ordered In$_{0.25}$Al$_{0.75}$P (P$\bar{4}$3m), C interstitial (C$_{\mathrm{i}}$), ordered phase of the alloy by DD-RSH-CAM (remark: a lower state may be missing; a charge may not be stable; this method missed its lab check) -> transition level above valence band (+2/+1) 0.25 eV, transition level below conduction band (+2/+1) 2.29 eV, transition level above valence band (-1/-2) 2.52 eV, transition level below conduction band (-1/-2) 0.03 eV
Y/H co-substituted polar orthorhombic ZrO$_2$, Y at 6.25% of the cation sublattice and H at 3.12% of the anion sublattice, unstressed, one Zr$_{30}$Y$_2$O$_{62}$H$_2$ special quasi-random structure, single-domain, long axis labelled 1, positive 3 along the polarization relative to the fluorite parent phase by r2SCAN (remark: not checked against measurements) -> elastic constant C44 83 GPa, elastic constant C55 77 GPa, elastic constant C66 112 GPa
α-cristobalite SiO$_2$(101) with single silanols (one OH per surface Si) at 4.9 per nm², reaction O-Mn(EtCp)* + N2H4 → O-Mn(NHNH2)* + EtCpH (co-reactant's ligand exchange; following O-H* + Mn(EtCp)2 → O-Mn(EtCp)* + EtCpH; the grafted Mn is bonded to one O and one OH of the surface), 1.63 nm² surface cell by r2SCAN+rVV10 -> Bader charge of the reacting Mn atom at the transition state 1.44 e, Bader charge of the reacting N atom at the transition state -0.85 e, Bader charge of the reacting H atom at the transition state 0.29 e
CHCOH* → CCOH* + H* on Ir(100) by optB88-vdW//rev-vdW-DF2 (remark: the same calculation in rev-vdW-DF2 missed its lab check) -> activation barrier from the adsorbed reactant 1.16 eV, energy of the transition state relative to the gas-phase reactant -3.08 eV
BeTe (F$\bar{4}$3m), tensile loading in the [110] direction, uniaxial stress state by r2SCAN -> transverse strain (perpendicular to the load and to [001], at 30% tensile strain) -0.3 %, transverse strain (perpendicular to the load and to [001], at 32.5% tensile strain) -0.3 %
clean adatom/rest-atom reconstructed Si(111)-(2×2) after uptake of 5.9 HF/nm², reaction HF(g) → HF(surface, split or whole), 1.53 nm² surface cell by RPBE//r2SCAN+rVV10 (remark: r2SCAN+rVV10 missed its lab check on metals; a rebuilt layer, which a real surface needn't reach) -> mean reaction energy (from zero up to this coverage) -2.27 eV, mean reaction energy (from 3.9 per nm² up to this coverage) -2.08 eV
N on As's site with added H near the interface of Al2O3 on As-terminated In0.5Ga0.5As(001), 3.8 Å into the In0.5Ga0.5As from interface 1, the upper As-terminated (001) face of In0.5Ga0.5As against Al2O3 by r2SCAN (remark: one site in one model; one charge is only metastable; includes a wider rearrangement of the stack; the same calculation in HSE06 missed its lab check) -> transition level above valence band of In0.5Ga0.5As (+1/-1) 0.45 eV, transition level above valence band of In0.5Ga0.5As (0/-1) 0.44 eV
O vacancy with added NH near the interface of amorphous HfO$_2$ on amorphous SiO$_2$, z = 1.2 Å into amorphous HfO$_2$, with z = 0 at interface 1 by HSE06 (remark: one site in one model) -> net spin moment (charge state 0) 0.00 μB
α-quartz GeO$_2$, Y on the Ge site (Y$_{\mathrm{Ge}}$), total spin moment of 1 μB in the 0 charge state and 0 μB in the -1 charge state by DD-r2SCAN (remark: the same atoms are lower as another defect; one vibration describes it poorly; such values missed their lab check) -> Huang Rhys factor (charge 0, from the geometry of charge -1) 77, effective phonon energy (charge 0, along the 0/-1 configuration coordinate) 17 meV, Huang Rhys factor (charge -1, from the geometry of charge 0) 94, effective phonon energy (charge -1, along the 0/-1 configuration coordinate) 21 meV, emission width at 0 K (electron capture at charge 0) 0.47 eV, emission width at 0 K (hole capture at charge -1) 0.46 eV
In$_2$O$_3$ in the amorphous phase, O atom (bonded to 4 In; 3.18 Å from the defect) at interstitial H (charge +1; as a hydroxyl; nearest metals In at 2.6 Å, In at 2.7 Å, In at 2.7 Å, In at 2.9 Å and In at 2.9 Å) by r2SCAN (remark: not checked against measurements; a learned potential made the glass; without the cell's charged background, about 0.2 eV higher per unit of positive charge; with the core hole its sign may differ) -> initial-state O 1s binding-energy shift (relative to its element's mean in the defect-free film) 0.23 eV, initial-state O 1s binding-energy shift (relative to the same atom without the defect) 0.04 eV
an O vacancy near the interface of monoclinic ZrO2(001) on amorphous SiO2, 2.6 Å into the monoclinic ZrO2 from interface 2, at a site bonded to 4 Zr by HISS (remark: one site in one model; shallow levels aren't counted) -> stable charge with the Fermi level at the VBM of monoclinic ZrO2 2 e, stable charge with the Fermi level at the CBM of monoclinic ZrO2 0.00 e
monoclinic ZrO$_2$ (P2$_1$/c), H–Cl complex (H$_{\mathrm{i}}$–Cl$_{\mathrm{O}}$), charge -1, spin 1/2, on the O site with 3 Zr at a mean 2.09 Å, about C1 symmetry, nucleus: Zr with 6 O at 2.04 to 2.38 Å, 1 H at 2.11 Å and 1 Cl at 2.73 Å, 3.56 Å from the atom with the most spin by HSE06 (remark: not checked against measurements) -> quadrupole coupling eQVzz/h of ⁹¹Zr -38.9 MHz, field-gradient asymmetry η 0.38
reaction MoH(Cp)* → MoH* + (Cp)* on Si-terminated Mo5Si3(110) by harmonic transition-state theory on rev-vdW-DF2 (remark: this method missed its lab check on barriers; the saddle has no imaginary mode on a rigid slab) -> log10 of the forward rate constant in s⁻¹ (200 °C) -15.7, log10 of the forward rate constant in s⁻¹ (300 °C) -10.6, log10 of the forward rate constant in s⁻¹ (400 °C) -7.1, log10 of the backward rate constant in s⁻¹ (300 °C, per site at unit coverages) 10.8
SiH$_2$I adsorbed on Si-terminated MnP-type RhSi(011) (axes b < a < c) precovered with 20.2 Rh per nm², surface cell area 1.58 nm² by optB88-vdW//rev-vdW-DF2 (remark: the same calculation in rev-vdW-DF2 missed its lab check on clean surfaces; an adsorbed state may be short-lived) -> formation energy (against SiH4(g), HI(g) and H2(g)) -3.74 eV, change in adsorption energy from the clean surface (positive if weaker) -1.51 eV
MgZnSe2 (P-4m2), Sc on Zn's site, an ordered alloy by HSE06 (remark: this method missed its lab check on levels) -> zero phonon line (hole capture at charge 0) 2.78 eV, relaxation energy (hole capture at charge 0) 0.29 eV, mean phonon energy (hole capture at charge 0) 30 meV, lower bound on the Huang Rhys factor (hole capture at charge 0) 9.9, classical barrier to nonradiative capture (hole capture at charge 0) 5.25 eV, emission peak if radiative (hole capture at charge 0) 2.49 eV
aqueous-phase Ge–O bond cleavage by H2O in the Ge(OH)$_3$-OSiH$_3$ model cluster for the oxide of SiGe, no further explicit waters, etchant at 1 mol/L, direct path with no adduct by B3LYP-D4/C-PCM (remark: this method missed its lab check) -> Gibbs energy rise at 25 °C (between the two points that set ωB97M-V's barrier) 109.7 kJ/mol
MgZnO2 (Pmc21) with Si on 12.5% of the Mg sites (2.6×10²¹ cm⁻³), ordered alloy, periodic array of neutral dopants, at the undoped r2SCAN lattice, no spin-orbit coupling by r2SCAN (remark: the same calculation in HSE06 missed its lab check) -> calculated change in the band gap on doping (between the host-like band edges) -0.173 eV
clean rutile TiO$_2$(110), ordered monolayer of the sulfonic acid C4H10O3S (R-SO3H → RSO3* + H*, R = butyl, H* on a surface anion) by r2SCAN+rVV10 on rev-vdW-DF2 geometries (remark: this kind of calculation missed its lab check; sensitive to the slab's thickness; at one density or more, not every molecule is bonded to the surface; at one density or more, protons moved, so the layer isn't quite the equation's product) -> packing density with the lowest energy per molecule (out of 2.61, 3.49 and 5.23) 2.61 molecules/nm²
a-InGaO (In:Ga = 2:1), O atom (bonded to 1 In and 2 Ga; 2.85 Å from the defect) at an O vacancy (charge +2; the missing O was bonded to 1 In and 2 Ga; nearest metals Ga at 2.6 Å, In at 2.7 Å, In at 2.9 Å, Ga at 2.9 Å and Ga at 3.5 Å) by r2SCAN (remark: such values missed their lab check; a learned potential made the glass; includes a lasting rearrangement of the glass) -> quadrupole coupling C_Q of ¹⁷O 5.83 MHz, field-gradient asymmetry η 0.14
monoclinic HfO$_2$(010) between tungsten(110) electrodes, W atom (bonded to 10 W at 2.65 to 3.15 Å and 1 Hf at 3.15 Å; 3.8 Å from the defect's centre; in the electrode's outer plane) at N on O's site (1.5 Å outside the electrode's outer plane) in a stack by PBEsol ΔSCF on r2SCAN geometries (remark: atoms' shifts narrowly missed their lab check; one small model of the interface; atoms move off their sites) -> core-level W 4f7/2 binding energy (from the Fermi level, calibrated to one measured line) 30.63 eV, core-level W 4f binding-energy shift (relative to the mean line inside the electrode without the defect) -0.46 eV, initial-state part of the W 4f shift (relative to the mean line inside the electrode without the defect) -0.31 eV, final-state (screening) part of the W 4f shift (relative to the mean line inside the electrode without the defect) -0.15 eV
wurtzite-structure GaN containing 16.7 at.% beryllium and 16.7 at.% hafnium relative to total cations, no applied stress, one SQS realization with cell contents Ga$_{32}$Be$_8$Hf$_8$N$_{48}$, uniformly poled (one domain) by r2SCAN+rVV10 (remark: not checked against measurements) -> elastic constant C11 307 GPa, elastic constant C12 136 GPa, elastic constant C13 123 GPa, elastic constant C33 285 GPa, elastic constant C44 88 GPa
Ru(acac)2 adsorbed on Al-terminated RuAl(100) precovered with 7.4 Al per nm², 1.61 nm² cell, acac: acetylacetonate by rev-vdW-DF2 (remark: this method missed its lab check on clean surfaces) -> formation energy (against Ru(s), CH4(g), H2O(g) and H2(g)) 6.40 eV
β-Ga2O3 (C2/m), Fe on Ga's site next to interstitial H, in its lowest form at each charge by HSE06 (remark: the pair may not be bound; not checked against measurements) -> transition level above valence band (+2/+1) 0.31 eV, pressure coefficient of the transition level's height above the valence band (+2/+1) 13 meV/GPa, pressure coefficient of the transition level's depth below the conduction band (+2/+1) 34 meV/GPa
clean hexagonal 4H-SiC(11$\bar{2}$0), Cl atom (in Cl3Si; bonded to Si; one of 2 alike) of reacted SiCl4 (split into Cl3Si (on C and Si) and Cl (on Si)), adsorbed at an areal density of 0.93/nm² by r2SCAN ΔSCF on r2SCAN+rVV10 geometries (remark: not checked against measurements; other products may be lower) -> core-level Cl 2p3/2 binding-energy shift (relative to Cl bonded to Si in gaseous SiCl4) -1.06 eV, initial-state part of the Cl 2p3/2 shift (relative to Cl bonded to Si in gaseous SiCl4) 0.48 eV, final-state (screening) part of the Cl 2p3/2 shift (relative to Cl bonded to Si in gaseous SiCl4) -1.54 eV
Nb on Ta's site in amorphous Ta4N, mean over sites by PBEsol on r2SCAN geometries (remark: not checked against measurements; a learned potential made the glass; sites were chosen for an easy hop of the host's atom) -> binding energy to a neighbouring Ta vacancy (positive if they attract) 0.04 eV, barrier to hop into a neighbouring Ta vacancy 0.63 eV, activation energy of the vacancy hop relative to Ta's own (barrier difference less binding) -0.16 eV
a-InZnO (In:Zn = 1:2), O atom (of a hydroxyl; neighbours Zn at 1.88 Å (which has 4 O), In at 2.13 Å (5 O); H at 1.016 Å; 1.02 Å from the defect) at interstitial H (charge +1; as a hydroxyl; nearest metals Zn at 2.3 Å, In at 2.7 Å, Zn at 2.8 Å, In at 2.9 Å and Zn at 3.0 Å) by LAK ΔSCF on r2SCAN geometries (remark: a learned potential made the glass; includes a lasting rearrangement of the glass; without the cell's charged background, about 0.2 eV higher per unit of positive charge) -> core-level O 1s binding-energy shift (relative to its element's mean in the defect-free film) 1.07 eV
reaction Ru(Me-amd)2(CO)2* → Ru(Me-amd)(CO)2* + Me-amd* on Ru(0001) precovered with 5.0 CH3 per nm², 1.59 nm² cell, Me-amd: N,N'-dimethylacetamidinate by optB88-vdW//rev-vdW-DF2 (remark: the same calculation in rev-vdW-DF2 missed its lab check on clean surfaces' barriers; DFT didn't follow the whole path) -> activation barrier from the adsorbed reactant 0.52 eV
Ge(110) with a monolayer of H (one on each outermost Ge atom), etch step (*Ge)(*GeH)2GeH + Cl2(g) → (*Ge)(*GeH)GeHCl + *GeHCl (Cl2 breaking the Ge-Ge chain bond), 1.36 nm² surface cell by r2SCAN+rVV10 (remark: not checked against measurements) -> reaction energy (from the separated reactants to the product) -1.85 eV
BN (F-43m), Cr on B's site, charge +1, spin 1, about Td symmetry, nucleus: N with 3 B at 1.56 Å and 1 Cr at 1.77 Å, 1.77 Å from the atom with the most spin, mean of 4 alike by r2SCAN on HSE06 geometries -> quadrupole coupling eQVzz/h of ¹⁴N -0.55 MHz, net spin on the atom (in its Voronoi cell) -0.007 electrons
bare tetragonal SrTiO3(001), TiO2-ended, ordered monolayer of the carboxylic acid C9H18O2 (R-COOH → RCOO* + H*, R = octyl, H* on a surface anion), 3.3 molecules/nm², 1 per cell by rev-vdW-DF2 -> number of gauche bonds in the tails 0 per cell, mean number of bonds to the surface 2 per molecule, mean bond length from the molecule's O to the surface's Ti 2.06 Å
wurtzite AlN (P63mc), C on N's site next to a vacancy of Al, net spin 0 μB at charge 0 and 1 μB at charge -1, in a metastable form at charge -1 by HSE06 (remark: it has rearranged away from the named sites; one charge is never the lowest (negative U); the same atoms are lower as another defect; such values missed their lab check) -> relaxation energy (charge 0, from the geometry of charge -1) 0.94 eV, Huang Rhys factor (charge 0, from the geometry of charge -1) 12, effective phonon energy (charge 0, along the 0/-1 configuration coordinate) 73 meV, relaxation energy (charge -1, from the geometry of charge 0) 0.89 eV, Huang Rhys factor (charge -1, from the geometry of charge 0) 12, effective phonon energy (charge -1, along the 0/-1 configuration coordinate) 70 meV
a-In–Ga–Zn–O with cation ratio In:Ga:Zn = 3:1:1, O atom (bonded to 3 In; 2.93 Å from the defect) at an O vacancy with one H 3.9 Å away (charge +1; as H on metal; the missing O was bonded to 1 In and 3 Zn; the metals nearest to the vacant site are Zn at 2.0 Å, Zn at 2.1 Å, Zn at 2.4 Å, In at 2.5 Å and In at 3.0 Å) by HSE06 on r2SCAN geometries (remark: such values missed their lab check; a learned potential made the glass) -> quadrupole coupling C_Q of ¹⁷O 5.05 MHz